{"compound": "GeSiH3", "space_group": "C2/m", "system": "wavelength: 355, thickness: 2000, diameter: 50, bias: 3, gap: HSE06, bands: semilocal", "method": "HSE06, with r²SCAN's spin-orbit correction", "computed bandgap of the photodiode absorber [eV]": 3.21}
{"compound": "MgCd(CN2)2", "space_group": "No. 166", "system": "wavelength: 248, thickness: 2000, diameter: 50, bias: 3, gap: HSE06, bands: semilocal", "method": "HSE06, with r²SCAN's spin-orbit correction", "computed bandgap of the photodiode absorber [eV]": 4.34}
{"compound": "Hf3O3N2", "space_group": "No. 63", "system": "wavelength: 248, thickness: 2000, diameter: 50, bias: 3, gap: HSE06, bands: semilocal", "method": "HSE06, with r²SCAN's spin-orbit correction", "computed bandgap of the photodiode absorber [eV]": 4.57}
{"compound": "cadmium germanium arsenide", "space_group": "No. 33", "system": "wavelength: 850, thickness: 800, diameter: 10, bias: 2.8, gap: HSE06, bands: hse06", "method": "HSE06, with r²SCAN's spin-orbit correction", "computed bandgap of the photodiode absorber [eV]": 0.60}
{"compound": "ZnGaAlGeAs4", "space_group": "I-4", "system": "wavelength: 630, thickness: 500, diameter: 5, bias: 0, gap: HSE06, bands: semilocal", "method": "HSE06, with r²SCAN's spin-orbit correction", "computed bandgap of the photodiode absorber [eV]": 1.13}
{"compound": "MgSnN2", "space_group": "P4/m", "system": "wavelength: 470, thickness: 500, diameter: 20, bias: 1.2, gap: HSE06, bands: semilocal", "method": "HSE06, with r²SCAN's spin-orbit correction", "computed bandgap of the photodiode absorber [eV]": 2.08}
{"compound": "YBi2O3Cl3", "space_group": "No. 129", "system": "wavelength: 248, thickness: 2000, diameter: 80, bias: 5, gap: HSE06, bands: semilocal", "method": "HSE06, with r²SCAN's spin-orbit correction", "computed bandgap of the photodiode absorber [eV]": 3.39}
{"compound": "RbNbS2", "space_group": "P-6m2", "system": "wavelength: 780, thickness: 1500, diameter: 20, bias: 2, gap: HSE06, bands: hse06", "method": "HSE06, with r²SCAN's spin-orbit correction", "computed bandgap of the photodiode absorber [eV]": 1.03}
{"compound": "hafnium tungstate", "space_group": "No. 15", "system": "wavelength: 193, thickness: 1200, diameter: 40, bias: 3, gap: HSE06, bands: semilocal", "method": "HSE06, with r²SCAN's spin-orbit correction", "computed bandgap of the photodiode absorber [eV]": 4.69}
{"compound": "perovskite calcium stannate", "system": "wavelength: 193, thickness: 2000, diameter: 80, bias: 5, gap: HSE06, bands: semilocal", "method": "HSE06, with r²SCAN's spin-orbit correction", "computed bandgap of the photodiode absorber [eV]": 4.23}
{"compound": "RuAs4", "space_group": "P-1", "system": "wavelength: 980, thickness: 1000, diameter: 20, bias: 1, gap: HSE06, bands: hse06", "method": "HSE06, with r²SCAN's spin-orbit correction", "computed bandgap of the photodiode absorber [eV]": 1.17}
{"compound": "MgGa2Te4", "space_group": "No. 7", "system": "wavelength: 430, thickness: 400, diameter: 20, bias: 0.8, gap: HSE06, bands: semilocal", "method": "HSE06, with r²SCAN's spin-orbit correction", "computed bandgap of the photodiode absorber [eV]": 1.83}
{"compound": "Li2Cd(CN2)2", "space_group": "No. 164", "system": "wavelength: 248, thickness: 2000, diameter: 50, bias: 3, gap: HSE06, bands: semilocal", "method": "HSE06, with r²SCAN's spin-orbit correction", "computed bandgap of the photodiode absorber [eV]": 4.24}
{"compound": "chalcopyrite CuBS2", "system": "wavelength: 355, thickness: 2000, diameter: 80, bias: 5, gap: HSE06, bands: semilocal, shift: 0.39", "method": "HSE06, with a shift set by hand", "remark": "with an input set by hand", "computed bandgap of the photodiode absorber [eV]": 3.15}
{"compound": "CdGaAsS", "space_group": "No. 160", "system": "wavelength: 530, thickness: 600, diameter: 10, bias: 0.5, gap: G0W0, bands: semilocal", "method": "G0W0@r²SCAN, with r²SCAN's spin-orbit correction", "computed bandgap of the photodiode absorber [eV]": 1.56}
{"compound": "La3Ga5O12", "space_group": "Ia-3d", "system": "wavelength: 213, thickness: 1200, diameter: 40, bias: 3, gap: HSE06, bands: semilocal", "method": "HSE06, with r²SCAN's spin-orbit correction", "computed bandgap of the photodiode absorber [eV]": 4.77}
{"compound": "Y2CS", "space_group": "No. 194", "system": "wavelength: 850, thickness: 600, diameter: 5, bias: 1.2, gap: HSE06, bands: hse06, electron mobility: 120", "method": "HSE06, with r²SCAN's spin-orbit correction", "remark": "with an input set by hand", "computed bandgap of the photodiode absorber [eV]": 0.66}
{"compound": "ScAlN2", "space_group": "No. 26", "method": "HSE06, without spin-orbit coupling", "computed bandgap of the photodiode absorber [eV]": 4.23}
{"compound": "BiIn7Sb2Te6", "space_group": "No. 5", "system": "wavelength: 850, thickness: 800, diameter: 10, bias: 2.8, gap: HSE06, bands: hse06", "method": "HSE06, with r²SCAN's spin-orbit correction", "computed bandgap of the photodiode absorber [eV]": 0.60}
{"compound": "AlGeTe", "space_group": "No. 166", "system": "wavelength: 940, thickness: 800, diameter: 10, bias: 2.8, gap: HSE06, bands: hse06", "method": "HSE06, with r²SCAN's spin-orbit correction", "computed bandgap of the photodiode absorber [eV]": 1.21}
{"compound": "Hg3ZnAs2Br2", "space_group": "No. 7", "system": "wavelength: 355, thickness: 2000, diameter: 80, bias: 5, gap: HSE06, bands: semilocal", "method": "HSE06, with r²SCAN's spin-orbit correction", "computed bandgap of the photodiode absorber [eV]": 2.26}
{"compound": "indium disilicate", "space_group": "No. 14", "system": "wavelength: 248, thickness: 2000, diameter: 80, bias: 5, gap: HSE06, bands: semilocal", "method": "HSE06, with r²SCAN's spin-orbit correction", "computed bandgap of the photodiode absorber [eV]": 4.73}
{"compound": "chalcopyrite magnesium germanium arsenide", "system": "wavelength: 670, thickness: 2500, diameter: 30, bias: 5, gap: HSE06, bands: semilocal", "method": "HSE06, with r²SCAN's spin-orbit correction", "computed bandgap of the photodiode absorber [eV]": 1.52}
{"compound": "La2Pd2O5", "space_group": "No. 84", "method": "HSE06, with r²SCAN's spin-orbit correction", "computed bandgap of the photodiode absorber [eV]": 2.87}
{"compound": "gallium oxide", "space_group": "No. 148", "system": "wavelength: 193, thickness: 1200, diameter: 40, bias: 3, gap: HSE06, bands: semilocal", "method": "HSE06, with r²SCAN's spin-orbit correction", "computed bandgap of the photodiode absorber [eV]": 4.26}
{"compound": "Si11As4", "space_group": "No. 216", "system": "wavelength: 850, thickness: 600, diameter: 5, bias: 1.2, gap: HSE06, bands: hse06", "method": "HSE06, with r²SCAN's spin-orbit correction", "computed bandgap of the photodiode absorber [eV]": 1.03}
{"compound": "Cu2Se", "space_group": "Pca21", "system": "wavelength: 980, thickness: 1500, diameter: 20, bias: 2, gap: HSE06, bands: hse06", "method": "HSE06, with r²SCAN's spin-orbit correction", "computed bandgap of the photodiode absorber [eV]": 0.85}
{"compound": "PdPt2P6", "space_group": "P21/c", "system": "wavelength: 630, thickness: 600, diameter: 10, bias: 0.5, gap: HSE06, bands: semilocal", "method": "HSE06, with r²SCAN's spin-orbit correction", "computed bandgap of the photodiode absorber [eV]": 1.10}
{"compound": "γ′-vanadium pentoxide", "system": "wavelength: 248, thickness: 2000, diameter: 80, bias: 5, gap: HSE06, bands: semilocal", "method": "HSE06, without spin-orbit coupling", "computed bandgap of the photodiode absorber [eV]": 3.01}
{"compound": "PbSn7O16", "space_group": "No. 69", "system": "wavelength: 355, thickness: 2000, diameter: 50, bias: 3, gap: HSE06, bands: semilocal", "method": "HSE06, with r²SCAN's spin-orbit correction", "computed bandgap of the photodiode absorber [eV]": 2.43}
{"compound": "HfGe2N4", "space_group": "No. 166", "system": "wavelength: 450, thickness: 2000, diameter: 50, bias: 3, gap: HSE06, bands: semilocal", "method": "HSE06, with r²SCAN's spin-orbit correction", "computed bandgap of the photodiode absorber [eV]": 2.62}
{"compound": "Te3Se", "space_group": "No. 152", "system": "wavelength: 940, thickness: 600, diameter: 5, bias: 1.2, gap: HSE06, bands: hse06", "method": "HSE06, with r²SCAN's spin-orbit correction", "computed bandgap of the photodiode absorber [eV]": 0.67}